Computed values

With r2SCAN+rVV10, we obtain for glassy aluminum phosphorus silicon boron oxide (Al0.32P0.23Si0.23B0.22O1.845) (remark: a learned potential made the glass) a harmonic heat capacity (100 K) of 0.275 J/(g K), a harmonic heat capacity (150 K) of 0.430 J/(g K), a harmonic heat capacity (200 K) of 0.562 J/(g K), a harmonic heat capacity (250 K) of 0.674 J/(g K), a harmonic heat capacity (300 K) of 0.768 J/(g K) and a harmonic heat capacity (400 K) of 0.913 J/(g K).
Calculations on a C interstitial in glassy HfO2 (site-to-site average) with HSE06 (remark: this method failed its lab check; a learned potential made the glass) yield an effective correlation energy U (charge -3) of -0.92 eV.